Calculated properties

- bare (1̄11) surface of monoclinic ZrO₂, surface O atom (bonded to 2 Zr, and to Zn of the adsorbate; 0.1 Å above the adsorbate-free surface's top heavy atom; one of 2 alike) beside the adsorbed product of the step ZnEt* → Zn* + Et* (earlier: ZnEt2 dissociates at its bond to Et), θ = 0.75 nm⁻²: r2SCAN+rVV10 (remark: the product may have lower forms) shortest O–Zr bond length 2.10 Å, distance from O to its farthest bonded Zr neighbor 2.22 Å, surface–adsorbate O–Zn bond length 1.83 Å